Calculated properties

Ru(0001) (clean surface), HfCl4 adsorbed on a full inhibitor layer of acetic acid (bound by AcOH → C2H3O2* + ½ H2; 7.6 per nm²), 1.57 nm² surface unit cell, gas-phase pressure of 10 Pa by transition-state theory on optB88-vdW//r2SCAN+rVV10 (remark: not checked against measurements; with estimated vibrations) -> common logarithm of the fraction of sites occupied by the intact molecule at equilibrium at 250 °C, disregarding reactions -8.9
W(110) (clean surface), (tert-butylimido)tris(dimethylamido)tantalum adsorbed on a full inhibitor layer of (dimethylamino)trimethylsilane (bound by SiMe3(NMe2) → SiC5H14N* + ½ H2; 2.0 per nm²), 1.48 nm² surface unit cell, gas-phase pressure of 10 Pa by transition-state theory on rev-vdW-DF2//r2SCAN+rVV10 (remark: not checked against measurements; with estimated vibrations) -> common logarithm of the fraction of sites occupied by the intact molecule at equilibrium at 250 °C, disregarding reactions -10.7
amorphous SiO2 with 4.1 OH/nm², (1-ethyl-1,4-cyclohexadiene)(ethylbenzene)ruthenium adsorbed on a full inhibitor layer of (dimethylamino)trimethylsilane (bound by SiMe3(NMe2) + H* → SiC3H9* + C2H7N; 2.8 per nm²), 1.45 nm² surface unit cell, gas-phase pressure of 10 Pa by transition-state theory on ωB97M-V//r2SCAN+rVV10 (remark: not checked against measurements; crowded by its periodic images; one patch of a glass that a learned potential made; the slab has a lower form; with estimated vibrations) -> common logarithm of the fraction of sites occupied by the intact molecule at equilibrium at 250 °C, disregarding reactions -8.9
amorphous Al2O3 with 7.2 OH per nm², bis(tert-butylimido)bis(dimethylamido)molybdenum adsorbed on a full inhibitor layer of (dimethylamino)trimethylsilane (bound by SiMe3(NMe2) + H* → SiC3H9* + C2H7N; 2.7 per nm²), less one molecule per cell,, 1.11 nm² cell, gas at 10 Pa by transition-state theory on r2SCAN+rVV10 (remark: not checked against measurements; crowded by its periodic images; one patch of a glass that a learned potential made; the slab has a lower form; with estimated vibrations) -> common logarithm of the fraction of sites occupied by the intact molecule at equilibrium at 250 °C, disregarding reactions -6.0
bare Mo(110), MoO2Cl2 adsorbed on a full inhibitor layer of thiophene (bound by thiophene → C4H4S*; 2.6 per nm²), less one molecule per cell,, 1.54 nm² cell, gas at 10 Pa by transition-state theory on r2SCAN+rVV10 (remark: not checked against measurements; with estimated vibrations) -> common logarithm of the fraction of sites occupied by the intact molecule at equilibrium at 400 °C, disregarding reactions 0.0
amorphous Si3N4, surface groups: 4.3 NH2/nm² + 4.3 NH/nm², bis(ethylbenzene)molybdenum adsorbed on a full inhibitor layer of acetic acid (bound by AcOH + NH2* → C2H3O2* + NH3; 4.3 per nm²), less one molecule per cell,, 1.16 nm² surface unit cell, gas-phase pressure of 10 Pa by transition-state theory on HSE06-D3(BJ)//r2SCAN+rVV10 (remark: not checked against measurements; one patch of a glass that a learned potential made; the slab has a lower form; with estimated vibrations) -> common logarithm of the fraction of sites occupied by the intact molecule at equilibrium at 250 °C, disregarding reactions -4.8
bare amorphous HfO2, MoO2Cl2 adsorbed on a full inhibitor layer of (dimethylamino)trimethylsilane (bound by SiMe3(NMe2) → SiC3H9* + C2H6N*; 0.8 per nm²), 1.19 nm² cell, gas at 10 Pa by transition-state theory on r2SCAN+rVV10 (remark: not checked against measurements; one patch of a glass that a learned potential made; with estimated vibrations) -> common logarithm of the fraction of sites occupied by the intact molecule at equilibrium at 400 °C, disregarding reactions -1.9
Cu(111) (clean surface), tetrakis(dimethylamido)hafnium adsorbed on a full inhibitor layer of methanesulfonic acid (bound by MeSO3H → CH3SO3* + ½ H2; 5.4 per nm²), less one molecule per cell,, 1.48 nm² surface unit cell, gas-phase pressure of 10 Pa by transition-state theory on optB88-vdW//r2SCAN+rVV10 (remark: not checked against measurements; the inhibitors move aside, over an unknown barrier; the reference layer relaxed to a lower form; with estimated vibrations) -> common logarithm of the fraction of sites occupied by the intact molecule at equilibrium at 250 °C, disregarding reactions -4.2